Calculated properties

rev-vdW-DF2//r²SCAN+rVV10 run on bare Ge(100), with buckled dimers (p(2×2)), reaction MgCp2 → Mg(C5H5)* + C5H5* (dissociative adsorption), 1.28 nm² cell (remark: not checked against measurements) finished: adsorption energy before reaction (negative if bound) = -0.76 eV, reaction energy (from the separated reactants to the product) = -0.70 eV, reaction energy (from the separated reactants to the product, at the best site found) = -1.08 eV
r²SCAN+rVV10 run on OH-terminated anatase TiO2(001) with 4.7 terminal OH groups per nm², reaction O-Ti(NEtMe)3* + H2O → O-Ti(NEtMe)2(OH)* + HNEtMe (co-reactant's ligand exchange; following O-H* + Ti(NEtMe)4 → O-Ti(NEtMe)3* + HNEtMe; the grafted Ti is bonded to one O of the surface), slab model with a 1.28 nm² lateral cell (remark: not checked against measurements; the starting surface has a lower form) finished: adsorption energy before reaction (negative if bound) = -0.43 eV, reaction energy (from the separated reactants to the separated products) = -0.51 eV, reaction energy (from the separated reactants to the adsorbed products, before desorption) = -0.97 eV, desorption energy of the gaseous product = 0.46 eV
HSE06-D3(BJ)//r²SCAN+rVV10 run on InAs(110) clean surface, reaction Ti(NMe2)4 → Ti(NMe2)3* + NMe2* (dissociative adsorption), slab model with a 1.57 nm² lateral cell (remark: not checked against measurements) finished: adsorption energy before reaction (negative if bound) = -1.51 eV, reaction energy (from the separated reactants to the product) = -1.22 eV
r²SCAN+rVV10 run on clean Pt(111), reaction Ti(NMe2)4 → Ti(NMe2)3* + NMe2* (dissociative adsorption), slab model with a 1.07 nm² lateral cell (remark: not checked against measurements; its electronic state is in doubt) finished: adsorption energy before reaction (negative if bound) = -3.57 eV, reaction energy (from the separated reactants to the product, at the best site found) = -3.60 eV
HSE06-D3(BJ)//r²SCAN+rVV10 run on clean NiO(100) surface, ligand transfer O* + SF4 → O-SF3* + F*, which hands F to a top Ni atom (originally bonded to 5 O), periodic surface cell, 1.38 nm² in area (remark: not checked against measurements) finished: adsorption energy before reaction (negative if bound) = -0.84 eV, reaction energy (from the separated reactants to the product) = -0.50 eV
RPBE//r²SCAN+rVV10 run on bare α-Al2O3(0001), reaction AlMe2(OiPr) → AlMe(OiPr)* + Me* (dissociative adsorption), simulation box cross-sectional area: 1.37 nm2 (remark: not checked against measurements) finished: adsorption energy before reaction (negative if bound) = -2.96 eV, reaction energy (from the separated reactants to the product) = -3.10 eV, reaction energy (from the separated reactants to the product, at the best site found) = -3.06 eV
rev-vdW-DF2//r²SCAN+rVV10 run on β-Si3N4(0001) with 6.0 NH2 and 6.0 NH per nm², etch step (*N)2(*NH)Si(CF3) + HF(g) → (*N)2SiF(CF3) + *NH2 (HF breaking the Si-N back bond (to *NH)), 1.50 nm² cell (remark: not checked against measurements) finished: adsorption energy before reaction (negative if bound) = -0.76 eV
RPBE//r²SCAN+rVV10 run on mono-H-terminated Si(110), one H per top-layer Si, etch step (*Si)(*SiH)2SiI + I(g) → (*SiH)2SiI2 + *Si• (I• breaking the Si-Si back bond), periodic surface cell, 1.25 nm² in area (remark: not checked against measurements; without the halogen atom's spin-orbit coupling) finished: adsorption energy before reaction (negative if bound) = -0.26 eV, reaction energy (from the separated reactants to the product) = 0.04 eV
HSE06-D3(BJ)//r²SCAN+rVV10 run on β-ZrF4(-111), ligand transfer F* + AlCl2(CH3) → Cl* + AlFCl(CH3), which hands Cl to a top Zr atom (originally bonded to 6 F), 1.80 nm² cell (remark: not checked against measurements) finished: adsorption energy before reaction (negative if bound) = -1.62 eV, reaction energy (from the separated reactants to the separated products) = 0.03 eV, reaction energy (from the separated reactants to the adsorbed products, before desorption) = -1.33 eV, desorption energy of the gaseous product = 1.36 eV
HSE06-D3(BJ)//r²SCAN+rVV10 with a ωB97M-V cluster correction run on a-SiO2 surface, F surface density 4.1 nm⁻², ligand transfer F* + CCl4 → Cl* + CFCl3, which hands Cl to a top Si atom (originally bonded to 3 O and 1 F), periodic surface cell, 1.45 nm² in area (remark: not checked against measurements; one patch of a glass that a learned potential made; the surface is metastable, as it has a lower form) finished: adsorption energy before reaction (negative if bound) = -0.56 eV, reaction energy (from the separated reactants to the separated products) = 0.31 eV, reaction energy (from the separated reactants to the adsorbed products, before desorption) = 0.11 eV, desorption energy of the gaseous product = 0.20 eV
r²SCAN+rVV10 run on surface-fluorinated wurtzite ZnO(10-10), θ(F) = 11.9 nm⁻², ligand transfer F* + SiF2Cl2 → Cl* + SiF3Cl, which hands Cl to a top Zn atom (originally bonded to 4 F and 1 O), periodic surface cell, 1.34 nm² in area (remark: not checked against measurements; the surface is metastable, as it has a lower form) finished: adsorption energy before reaction (negative if bound) = -0.49 eV, reaction energy (from the separated reactants to the separated products) = -1.10 eV, reaction energy (from the separated reactants to the adsorbed products, before desorption) = -1.55 eV, desorption energy of the gaseous product = 0.45 eV
HSE06-D3(BJ)//r²SCAN+rVV10 run on Si0.5Ge0.5(100)-(2×1):H (one H per dimer atom), etch step (*Ge)2(*GeH)Si(OH) + H2O(g) → (*Ge)2Si(OH)2 + *GeH2 (H2O breaking the Si-Ge dimer bond), fourfold-coordinated Si, initially 1.66 Å from O and 2.39/2.39/2.46 Å from its Ge neighbors, 2.46 Å bond dissociates, 1.22 nm² simulation cell (remark: not checked against measurements; one random arrangement of the alloy) finished: adsorption energy before reaction (negative if bound) = -0.50 eV
ωB97M-V//r²SCAN+rVV10 with a CCSD(T) cluster correction run on H-terminated Ge(001)-(2×1), reaction SiHCl3(g) + H* → SiHCl2* + HCl(g) (exchange with a surface group; the molecule's Si atom gives one of its own H atoms to the leaving group, and takes the surface's) at a surface Sn atom next to Ge, slab model with a 2.56 nm² lateral cell (remark: not checked against measurements) finished: adsorption energy before reaction (negative if bound) = -0.39 eV, reaction energy (from the separated reactants to the separated products) = 0.31 eV, reaction energy (from the separated reactants to the adsorbed products, before desorption) = 0.18 eV, desorption energy of the gaseous product = 0.12 eV
ωB97M-V//r²SCAN+rVV10 run on a-HfO2 surface, F surface density 6.7 nm⁻², ligand transfer F* + Sn(acac)2 → acac* + SnF(acac), which hands acac to a top Hf atom (originally bonded to 5 F and 1 O), periodic surface cell, 1.19 nm² in area (remark: not checked against measurements; one patch of a glass that a learned potential made; the surface is metastable, as it has a lower form) finished: adsorption energy before reaction (negative if bound) = -1.69 eV, reaction energy (from the separated reactants to the separated products) = -0.71 eV, reaction energy (from the separated reactants to the adsorbed products, before desorption) = -1.48 eV, desorption energy of the gaseous product = 0.77 eV
ωB97M-V//r²SCAN+rVV10 run on α-AlF3(01-12) (CN = 5 site), ligand transfer F* + NbCl5 → Cl* + NbFCl4, which hands Cl to a top Al atom (originally bonded to 5 F), periodic surface cell, 1.92 nm² in area (remark: not checked against measurements) finished: adsorption energy before reaction (negative if bound) = -1.75 eV
r²SCAN+rVV10 run on CuCl (110) surface, ligand transfer Cl* + Zn(C2H5)2 → C2H5* + ZnCl(C2H5), which hands C2H5 to a top Cu atom (originally bonded to 3 Cl), periodic surface cell, 1.60 nm² in area (remark: not checked against measurements; the whole slab distorted, so it may not be the real surface) finished: adsorption energy before reaction (negative if bound) = -0.88 eV, reaction energy (from the separated reactants to the adsorbed products, before desorption) = -0.41 eV, reaction energy (from the separated reactants to the separated products, in the surface's lowest form found) = -0.08 eV
HSE06-D3(BJ)//r²SCAN+rVV10 run on clean InN(10-10), reaction Ga(C2H5)3(g) → Ga(C2H5)2* + C2H5* (dissociative adsorption; Ga(C2H5)2 goes to the N atom and C2H5 to the In atom) at two bonded surface atoms (bare In and bare N), 1.61 nm² cell (remark: not checked against measurements) finished: adsorption energy before reaction (negative if bound) = -2.36 eV, reaction energy (from the separated reactants to the product) = -3.07 eV
rev-vdW-DF2//r²SCAN+rVV10 run on GaAs(100) (2×2) with As-dimer termination, one H on each dimer, etch step *AsH + HI(g) → I (on 2 Ga) + *AsH-H (HI splitting its H-I bond), periodic surface cell, 1.28 nm² in area (remark: not checked against measurements) finished: adsorption energy before reaction (negative if bound) = -0.33 eV, reaction energy (from the separated reactants to the product) = -0.93 eV
r²SCAN+rVV10 run on bare TiN(100), etch step CF4(g) → CF3 (on 2 Ti) + F (on 1 Ti) (CF4 breaking its C-F bond), 1.16 nm² cell (remark: not checked against measurements) finished: adsorption energy before reaction (negative if bound) = -0.32 eV, reaction energy (from the separated reactants to the product) = -2.58 eV
ωB97M-V//r²SCAN+rVV10 run on MgF2 (110) surface, ligand transfer F* + Si(CH3)3(NMe2) → NMe2* + SiF(CH3)3, which hands NMe2 to a top Mg atom (originally bonded to 5 F), periodic surface cell, 1.58 nm² in area (remark: not checked against measurements) finished: adsorption energy before reaction (negative if bound) = -1.36 eV, reaction energy (from the separated reactants to the separated products) = 1.37 eV, reaction energy (from the separated reactants to the adsorbed products, before desorption) = 0.42 eV, desorption energy of the gaseous product = 0.95 eV
r²SCAN+rVV10 run on amorphous InGaZnO4 with 6.9 OH per nm², reaction O-H* + InCp → O-In* + CpH (first ligand exchange), 1.16 nm² cell (remark: not checked against measurements; a ligand has slipped in that state; one patch of a glass that a learned potential made) finished: adsorption energy before reaction (negative if bound) = -1.06 eV
HSE06-D3(BJ)//r²SCAN+rVV10 run on amorphous Si2N2O with 1.7 NH2, 3.4 OH and 3.4 NH per nm², etch step (*NH)2(*O)SiF + HF(g) → (*NH)2SiF2 + *OH (HF breaking the Si-O back bond), at the Si that starts bonded to F at 1.59, O at 1.64, N at 1.69 and N at 1.71 Å, whose 1.64 Å bond breaks, 1.18 nm² cell (remark: not checked against measurements; one patch of a glass that a learned potential made; one site of one small amorphous model; the surface is metastable, as it has a lower form) finished: adsorption energy before reaction (negative if bound) = -0.91 eV
RPBE//r²SCAN+rVV10 run on bare GaP(110), etch step *GaF2 + HF(g) → *GaF2-F + H (on 1 P), where F is shared with Ga (HF splitting its H-F bond; once the site has reacted with 2 HF), 1.25 nm² cell (remark: not checked against measurements) finished: adsorption energy before reaction (negative if bound) = -0.39 eV, reaction energy (from the separated reactants to the product) = -0.47 eV
HSE06-D3(BJ)//r²SCAN+rVV10 run on H-terminated diamond(110), reaction SiH3(g) + H* → SiH4(g) (abstraction by a radical) at a surface C atom, slab model with a 1.07 nm² lateral cell (remark: not checked against measurements) finished: adsorption energy before reaction (negative if bound) = -0.28 eV, reaction energy (from the separated reactants to the separated products) = 0.29 eV, reaction energy (from the separated reactants to the adsorbed products, before desorption) = -0.01 eV, desorption energy of the gaseous product = 0.30 eV